Calculated properties

clean Ru(0001), RuO4 adsorbed on a full inhibitor layer of aniline (bound by aniline → C6H6N* + ½ H2; 1.9 per nm²), 1.57 nm² cell
functional: r²SCAN+rVV10
remark: not checked against measurements
E_ads of the molecule (negative = bound): -4.75 eV

clean W(110), bis(ethylcyclopentadienyl)ruthenium adsorbed on a full inhibitor layer of ethanol (bound by EtOH → C2H5O* + ½ H2; 6.7 per nm²), 1.48 nm² cell
functional: r²SCAN+rVV10
remark: not checked against measurements
E_ads of the molecule (negative = bound): -0.65 eV

a-SiO2 with an OH site density of 4.1 sites/nm², bis(cyclopentadienyl)ruthenium adsorbed on a full inhibitor layer of (dimethylamino)trimethylsilane (bound by SiMe3(NMe2) + H* → SiC3H9* + C2H7N; 2.8 per nm²), 1.45 nm² cell
functional: HSE06-D3(BJ)//r²SCAN+rVV10
remark: not checked against measurements; one patch of a glass that a learned potential made; the slab has a lower form
E_ads of the molecule (negative = bound): -0.56 eV

a-InGaZnO4 with an OH site density of 6.9 sites/nm², tricarbonyl(trimethylenemethane)ruthenium adsorbed on a full inhibitor layer of butanethiol (bound by BuSH + OH* → C4H9S* + H2O; 5.2 per nm²), less one molecule per cell,, 1.16 nm² cell
functional: rev-vdW-DF2//r²SCAN+rVV10
remark: not checked against measurements; one patch of a glass that a learned potential made; the slab has a lower form
E_ads of the molecule (negative = bound): -0.42 eV

clean Cu(111), H2O adsorbed on a full inhibitor layer of methanesulfonic acid (bound by MeSO3H → CH3SO3* + ½ H2; 5.4 per nm²), 1.48 nm² cell
functional: RPBE//r²SCAN+rVV10
remark: r2SCAN+rVV10 missed its lab check on layers' densities and losses; includes a rearrangement of the surface
E_ads of the molecule (negative = bound): 0.71 eV

a-Si3N4 with 4.3 NH2/nm² and 4.3 NH/nm², (cyclopentadienyl)tris(dimethylamido)hafnium adsorbed on a full inhibitor layer of pivalic acid (bound by tBuCOOH + NH2* → C5H9O2* + NH3; 3.4 per nm²), 1.16 nm² cell
functional: ωB97M-V//r²SCAN+rVV10
remark: not checked against measurements; one patch of a glass that a learned potential made; the slab has a lower form
E_ads of the molecule (negative = bound): -0.88 eV

a-Al2O3 with an OH site density of 7.2 sites/nm², MoO2Cl2 adsorbed on a full inhibitor layer of 1,2-ethanedithiol (bound by ethanedithiol + OH* → C2H5S2* + H2O; 2.7 per nm²), less one molecule per cell,, 1.11 nm² cell
functional: r²SCAN+rVV10
remark: not checked against measurements; one patch of a glass that a learned potential made; the slab has a lower form
E_ads of the molecule (negative = bound): -1.46 eV

amorphous HfO2 (6.7 OH nm⁻²) with co-adsorbed MoOCl3 and Cl from MoOCl4 dissociation, H2 adsorbed, 1.19 nm² cell
functional: HSE06-D3(BJ)//r²SCAN+rVV10
remark: not checked against measurements; one patch of a glass that a learned potential made; the precursor's own reaction is doubtful; the reference surface relaxed to a lower form
E_ads of the molecule (negative = bound): -0.04 eV

clean (100) surface of TiN, (diethylamino)trimethylsilane adsorbed, 1.16 nm² cell
functional: rev-vdW-DF2//r²SCAN+rVV10
remark: not checked against measurements
E_ads of the molecule (negative = bound): -0.79 eV

bare Co(0001), bis(cyclopentadienyl)cobalt adsorbed on a full inhibitor layer of acetylacetone (enol) (bound by Hacac → C5H7O2* + ½ H2; 2.7 per nm²), less one molecule per cell,, 1.47 nm² cell
functional: optB88-vdW//r²SCAN+rVV10
remark: not checked against measurements
E_ads of the molecule (negative = bound): -1.27 eV

clean Mo(110), diethylzinc adsorbed, 1.12 nm² cell
functional: rev-vdW-DF2//r²SCAN+rVV10
remark: this method missed its lab check on desorption
E_ads of the molecule (negative = bound): -1.68 eV